formula & space group & case & theory & result \\
\hline
YSbS3 & P21/m, No. 11 & yttrium on the antimony site (Y(Sb)), defect formation energy minimized over growth conditions & r2SCAN+rVV10 with HSE06 band edges & formation energy (E_F = E_g/2) 0.10 eV \\
HgAg2GeTe4 (110) surface & I-4, No. 82 & terminated by AgGeTe2 over Te, from the bulk band edges & r2SCAN+rVV10 & E_vac − E_CBM 4.82 eV \\
wurtzite ZnO & - & silver–fluorine defect pair (Ag(Zn)–F(O)) & PBE0 & pair binding energy for (Ag(Zn)–F(O))¹⁺ formed from Ag(Zn)⁰ + F(O)¹⁺ (energy cost of separating the pair) 0.51 eV; pair binding energy for (Ag(Zn)–F(O))⁰ formed from Ag(Zn)¹⁻ + F(O)¹⁺ (energy cost of separating the pair) 0.91 eV \\
chalcopyrite ZnSiSb2 & - & carbon replacing antimony (C(Sb)), defect formation energy minimized over growth conditions & r2SCAN+rVV10 with HSE06 band edges & energy of formation for net charge 0 with the electron chemical potential at the VBM 2.78 eV; energy of formation for net charge -1 with the electron chemical potential at the VBM 2.80 eV \\